Computed values

With PBE+D3(BJ), we obtain for TiSn3Se8 (C2/m) (+1% biaxial strain in the (100) plane) (remark: doubtful) an electronic density of states near the Fermi level (within about 0.4 eV) of 0.284 states/eV per atom.
With WC, we obtain for Pb3HfNb2O9 (Cmmm) (+1% biaxial strain in the (001) plane, other dimensions held) an electronic density of states near the Fermi level (within about 0.4 eV) of 0.315 states/eV per atom, an E_strain of 3.807 meV/atom and an average in-plane stress (σ_xx + σ_yy)/2 (tensile > 0) of 4.311 GPa.
With optB88-vdW, we obtain for NbTa2ReSe8 (P3m1) an electronic density of states near the Fermi level (within about 0.4 eV) of 0.685 states/eV per atom.
Calculations on HfZrTi2W8 (P3m1, #156) ((0001)-plane biaxial strain: +2.4%, cell clamped out of plane) with PBE yield an electronic density of states near the Fermi level (within about 0.4 eV) of 0.603 states/eV per atom, an E_strain of 30.57 meV/atom and an average in-plane stress (σ_xx + σ_yy)/2 (tensile > 0) of 10.73 GPa.
With optB88-vdW, we obtain for HfNbTi2O8 (Pmmm, #47) (ε_biax = -3.6% in the (001) plane) an electronic density of states near the Fermi level (within about 0.4 eV) of 0.342 states/eV per atom.
Calculations on CoWP (Pnma, #62) (under +3.6% shear between [010] and [001]) with WC yield an electronic density of states near the Fermi level (within about 0.4 eV) of 0.629 states/eV per atom, an E_strain of 5.955 meV/atom and a shear stress of 4.364 GPa.
Calculations on Sn2CuO3 (Cmm2, #35) with r2SCAN+rVV10 yield an electronic density of states near the Fermi level (within about 0.4 eV) of 0.253 states/eV per atom.
With r2SCAN+rVV10, we obtain for Li7Sn2 (Cmmm, #65) (ε = +1.5% along [010], all other strain components zero) an electronic density of states near the Fermi level (within about 0.4 eV) of 0.146 states/eV per atom, an E_strain of 0.810 meV/atom and a longitudinal stress in uniaxial tension (+) or compression (−) of 0.994 GPa.
Calculations on MoSiC2 (P3m1, #156) (P3m1-ordered, unlike-pair fraction 12%) with PBE yield an electronic density of states near the Fermi level (within about 0.4 eV) of 0.412 states/eV per atom and a configurational energy relative to the ordered P3m1 structure containing 25% unlike pairs of -21.43 meV/atom.
With r2SCAN, we obtain for AuAsS (Pnma, #62) an electronic density of states near the Fermi level (within about 0.4 eV) of 0.167 states/eV per atom.
With PBEsol, we obtain for Ni2ZnHgSb4 (P-3m1, #164) an electronic density of states near the Fermi level (within about 0.4 eV) of 0.398 states/eV per atom.
With PBE, we obtain for MnFe2Pd2Ni7 (Pmm2, #25) (+0.8% [010] uniaxial strain) an electronic density of states near the Fermi level (within about 0.4 eV) of 0.833 states/eV per atom, a spin polarization ratio near the Fermi energy of -44.72 %, a largest on-site spin moment of 3.495 Bohr magnetons, an E_strain of 0.370 meV/atom and a longitudinal stress in uniaxial tension (+) or compression (−) of 1.254 GPa.
Calculations on Ta5P6 (P6_3/mcm, #193) with LDA yield an electronic density of states near the Fermi level (within about 0.4 eV) of 0.424 states/eV per atom.
With PBEsol, we obtain for ordered Zr0.5Ti4.5Ge3 (Amm2, #38) ((010)-plane biaxial strain: +1.6%, cell clamped out of plane) an electronic density of states near the Fermi level (within about 0.4 eV) of 0.758 states/eV per atom, an E_strain of 6.496 meV/atom and an average in-plane stress (σ_xx + σ_yy)/2 (tensile > 0) of 4.802 GPa.
With PBEsol, we obtain for TiNb3O8 (Immm, #71) (ε_biax = -2% in the (001) plane) an electronic density of states near the Fermi level (within about 0.4 eV) of 0.449 states/eV per atom, an E_strain of 16.37 meV/atom and an average in-plane stress (σ_xx + σ_yy)/2 (tensile > 0) of -11.53 GPa.
With PBEsol, we obtain for SnSi4C (Cm, #8) (ε_biax = -0.75% in the (010) plane) (remark: doubtful) an electronic density of states near the Fermi level (within about 0.4 eV) of 0.115 states/eV per atom.
Calculations on Nb3WCo12 (P4/mmm) with PBE yield an electronic density of states near the Fermi level (within about 0.4 eV) of 1.008 states/eV per atom.
Calculations on Sn5Ge7 (P3) with PBE yield an electronic density of states near the Fermi level (within about 0.4 eV) of 0.125 states/eV per atom.
Calculations on VMnFe4 (P-6m2, #187) with r2SCAN (remark: doubtful: the average over energy may be far from the value at the Fermi level itself, and can even change the other way) yield an electronic density of states near the Fermi level (within about 0.4 eV) of 0.712 states/eV per atom and a spin polarization ratio near the Fermi energy of -12.14 %.
Calculations on RuIr3O8 (R-3, #148) (ε_biax = -0.8% in the (0001) plane) with PBE (remark: doubtful) yield an electronic density of states near the Fermi level (within about 0.4 eV) of 0.598 states/eV per atom.
With WC, we obtain for HfMoCo2Si2 (Pmc2_1, #26) (ε_biax = +0.75% in the (001) plane) an electronic density of states near the Fermi level (within about 0.4 eV) of 0.604 states/eV per atom.
With SCAN, we obtain for MoCrO4 (Cmmm, #65) (remark: doubtful: the cell's symmetry or starting geometry may have kept it from a lower structure) an electronic density of states near the Fermi level (within about 0.4 eV) of 0.140 states/eV per atom and a largest on-site spin moment of 2.707 Bohr magnetons.
Calculations on Ti4CoAl7 (Pmmm, #47) with r2SCAN (remark: not the ground state) yield an electronic density of states near the Fermi level (within about 0.4 eV) of 0.520 states/eV per atom, a spin polarization ratio near the Fermi energy of -9.56 % and a largest on-site spin moment of 1.689 Bohr magnetons.
Calculations on W2SO9 (Cmmm, #65) (under 3 GPa) with BLYP yield an electronic density of states near the Fermi level (within about 0.4 eV) of 0.237 states/eV per atom.
Calculations on WMo2N3 (C2/m, #12) (ε_biax = +1% in the (001) plane) with PBEsol yield an electronic density of states near the Fermi level (within about 0.4 eV) of 0.456 states/eV per atom, an E_strain of 4.151 meV/atom and an average in-plane stress (σ_xx + σ_yy)/2 (tensile > 0) of 6.935 GPa.
Calculations on ordered W0.75Mo0.25Si2 (C2/m, #12) (under 4 GPa) with SCAN yield an electronic density of states near the Fermi level (within about 0.4 eV) of 0.090 states/eV per atom.
Calculations on BaPtP (P2_13, #198) (-1.5% [111] uniaxial strain) with PBEsol yield an electronic density of states near the Fermi level (within about 0.4 eV) of 0.403 states/eV per atom, an E_strain of 1.810 meV/atom and a longitudinal stress in uniaxial tension (+) or compression (−) of -1.577 GPa.
With PBEsol, we obtain for Hf2ZrNbO8 (Pmm2, #25) (+2.4% [001] uniaxial strain) (remark: doubtful) an electronic density of states near the Fermi level (within about 0.4 eV) of 0.261 states/eV per atom.
With r2SCAN+rVV10, we obtain for VSn3S8 (P2/m, #10) an electronic density of states near the Fermi level (within about 0.4 eV) of 0.270 states/eV per atom, a spin polarization ratio near the Fermi energy of 66.12 % and a largest on-site spin moment of 1.165 Bohr magnetons.
With PBE, we obtain for Mn3IrC (P-4m2, #115) (at the lattice parameters of Mn3IrN) an electronic density of states near the Fermi level (within about 0.4 eV) of 0.753 states/eV per atom and a largest on-site spin moment of 2.375 Bohr magnetons.
Calculations on δ-MoN (P6_3mc, #186) with r2SCAN yield an electronic density of states near the Fermi level (within about 0.4 eV) of 0.365 states/eV per atom and a ΔE relative to the WC-type structure of -106.2 meV/atom.
With LDA, we obtain for Hf3Zr3AlGe (R-3) an electronic density of states near the Fermi level (within about 0.4 eV) of 1.123 states/eV per atom.